Calculated properties

## szomolnokite (FeSO4·H2O)
PBE0 results
elastic constant C33: 65.4 GPa
elastic constant C44: 24.6 GPa
elastic constant C66: 31.5 GPa